| formula | symmetry | theory | result |
|---|---|---|---|
| tetragonal AuNi₄Zn₅ | P4/mmm | r²SCAN | principal component of the electric field gradient at the gold site 15.5 ×10²¹ V/m²; EFG asymmetry (Au) 0.00; magnitude of the Au quadrupole coupling constant 205 MHz; highest-frequency Au NQR line 103 MHz |
| hexagonal IrSn | P6/mmm | r²SCAN | principal component of the electric field gradient at the iridium site 17.9 ×10²¹ V/m²; EFG asymmetry (Ir) 0.85; magnitude of the Ir quadrupole coupling constant 354 MHz; highest-frequency Ir NQR line 197 MHz |
| Ca3IrC4 | C2/m | r²SCAN | principal component of the electric field gradient at the iridium site -63.7 ×10²¹ V/m²; EFG asymmetry (Ir) 0.14; magnitude of the Ir quadrupole coupling constant 1257 MHz; highest-frequency Ir NQR line 631 MHz |
| tetragonal Cu₆PtRh | P4/mmm | r²SCAN | principal component of the electric field gradient at the platinum site 1.38 ×10²¹ V/m²; EFG asymmetry (Pt) 0.00 |
| tetragonal AsAuHgPd₄ | P4/mmm | r²SCAN | principal component of the electric field gradient at the gold site -4.19 ×10²¹ V/m²; EFG asymmetry (Au) 0.00; magnitude of the Au quadrupole coupling constant 55.5 MHz; highest-frequency Au NQR line 27.7 MHz; principal component of the electric field gradient at the mercury site -2.06 ×10²¹ V/m²; EFG asymmetry (Hg) 0.00 |
| PdPtAu2 | R3m | r²SCAN | principal component of the electric field gradient at the platinum site -8.69 ×10²¹ V/m²; EFG asymmetry (Pt) 0.00 |
| Cu2AuGeS4 | I-42m | r²SCAN | principal component of the electric field gradient at the gold site 8.14 ×10²¹ V/m²; EFG asymmetry (Au) 0.00 |
| monoclinic AuBr₇Cs₄ | C2/m | r²SCAN+rVV10 | principal component of the electric field gradient at the gold site -26.2 ×10²¹ V/m²; EFG asymmetry (Au) 0.27; magnitude of the Au quadrupole coupling constant 347 MHz; highest-frequency Au NQR line 175 MHz |
| tetragonal AuMn₂Zr₃ | P4/mmm | r²SCAN | principal component of the electric field gradient at the gold site -23.2 ×10²¹ V/m²; EFG asymmetry (Au) 0.00 |
| monoclinic AlPtY₂ | P2₁/m | r²SCAN | principal component of the electric field gradient at the platinum site 32.1 ×10²¹ V/m²; EFG asymmetry (Pt) 0.34 |
| tetragonal Al₂AuPtSr | P4/nmm | r²SCAN | principal component of the electric field gradient at the platinum site -2.21 ×10²¹ V/m²; EFG asymmetry (Pt) 0.00 |
| monoclinic Ca₂O₆OsY | P2₁/c | r²SCAN | principal component of the electric field gradient at the osmium site -3.06 ×10²¹ V/m²; EFG asymmetry (Os) 0.94; magnitude of the Os quadrupole coupling constant 63.7 MHz; highest-frequency Os NQR line 36.2 MHz |
| AgCuIrF6 | P42nm | r²SCAN | principal component of the electric field gradient at the silver site 1.99 ×10²¹ V/m² |
| RhIrTe4 | P2/m | r²SCAN+rVV10 | principal component of the electric field gradient at the iridium site 5.38 ×10²¹ V/m²; EFG asymmetry (Ir) 0.15; magnitude of the Ir quadrupole coupling constant 106 MHz; highest-frequency Ir NQR line 53.3 MHz |
| tetragonal AuBa₂Pt₃Sn₄ | P-4m2 | r²SCAN | principal component of the electric field gradient at the gold site 5.60 ×10²¹ V/m²; EFG asymmetry (Au) 0.00 |
| CsK2Hg2Br7 | I4/mmm | r²SCAN+rVV10 | principal component of the electric field gradient at the mercury site -6.97 ×10²¹ V/m²; EFG asymmetry (Hg) 0.00; magnitude of the Hg quadrupole coupling constant 65.2 MHz; highest-frequency Hg NQR line 32.6 MHz |
| orthorhombic Cl₃CrFTl₂ | Cmmm | r²SCAN+U+rVV10 | principal component of the electric field gradient at the thallium site 1.59 ×10²¹ V/m²; EFG asymmetry (Tl) 0.24; principal component of the electric field gradient at the chromium site 6.07 ×10²¹ V/m²; EFG asymmetry (Cr) 0.70; magnitude of the Cr quadrupole coupling constant 22.0 MHz; highest-frequency Cr NQR line 11.9 MHz |
| tetragonal Al₃AuCe | I4mm | r²SCAN | principal component of the electric field gradient at the gold site -1.18 ×10²¹ V/m²; EFG asymmetry (Au) 0.13; magnitude of the Au quadrupole coupling constant 15.5 MHz; highest-frequency Au NQR line 7.79 MHz |
| CrMnPt2 | Pmmm | r²SCAN | principal component of the electric field gradient at the platinum site 7.37 ×10²¹ V/m²; EFG asymmetry (Pt) 0.07 |
| Mn2Ni2IrPtAl2 | P-4m2 | r²SCAN | principal component of the electric field gradient at the iridium site 0.66 ×10²¹ V/m²; EFG asymmetry (Ir) 0.00 |
| orthorhombic DyIrSi | Pnma | r²SCAN | principal component of the electric field gradient at the iridium site -14.1 ×10²¹ V/m²; EFG asymmetry (Ir) 0.96; magnitude of the Ir quadrupole coupling constant 279 MHz; highest-frequency Ir NQR line 159 MHz |
| monoclinic IrMo₆N₂Ni₃ | P2₁ | r²SCAN | principal component of the electric field gradient at the iridium site 1.47 ×10²¹ V/m²; EFG asymmetry (Ir) 0.68; magnitude of the Ir quadrupole coupling constant 29.1 MHz; highest-frequency Ir NQR line 15.6 MHz |
| tetragonal GaPtY₂ | P4/mmm | r²SCAN | principal component of the electric field gradient at the platinum site 8.63 ×10²¹ V/m²; EFG asymmetry (Pt) 0.00 |
| monoclinic Ca₂Ga₆Ir | C2/m | r²SCAN | principal component of the electric field gradient at the iridium site 3.04 ×10²¹ V/m²; EFG asymmetry (Ir) 0.96 |
| hexagonal Al₃PdPt₂Zr₃ | P-62m | r²SCAN | principal component of the electric field gradient at the platinum site 32.7 ×10²¹ V/m²; EFG asymmetry (Pt) 0.00 |
| tetragonal MnPt₂Ta | P4/mmm | r²SCAN | principal component of the electric field gradient at the platinum site 2.45 ×10²¹ V/m²; EFG asymmetry (Pt) 0.27 |
| tetragonal AuNi₂Rh | P4/mmm | r²SCAN | principal component of the electric field gradient at the rhodium site -0.55 ×10²¹ V/m² |
| rhombohedral Cu₂IrK₂O₆ | R-3m | r²SCAN+U | principal component of the electric field gradient at the iridium site -19.2 ×10²¹ V/m²; EFG asymmetry (Ir) 0.00; magnitude of the Ir quadrupole coupling constant 378 MHz; highest-frequency Ir NQR line 189 MHz |
| orthorhombic La₂Pt | Pnma | r²SCAN | principal component of the electric field gradient at the platinum site 13.5 ×10²¹ V/m²; EFG asymmetry (Pt) 0.57 |
| Ru2PtGa3 | Cmmm | r²SCAN | principal component of the electric field gradient at the ruthenium site 0.33 ×10²¹ V/m²; EFG asymmetry (Ru) 0.47; magnitude of the Ru quadrupole coupling constant 3.68 MHz; highest-frequency Ru NQR line 1.06 MHz; principal component of the electric field gradient at the platinum site 15.6 ×10²¹ V/m²; EFG asymmetry (Pt) 0.44 |
| tetragonal Al₂CaIrPt | P4/nmm | r²SCAN | principal component of the electric field gradient at the iridium site 30.8 ×10²¹ V/m²; EFG asymmetry (Ir) 0.00 |
| monoclinic Au₂Ba₈PdPt | P2/m | r²SCAN | principal component of the electric field gradient at the platinum site 5.16 ×10²¹ V/m²; EFG asymmetry (Pt) 0.78 |